Calculated properties

Crystal & Symmetry & Functional & V/N [Å³/atom] \\
\hline
HfW3C2N2 & C2/m, monoclinic & HSE06 & 11 \\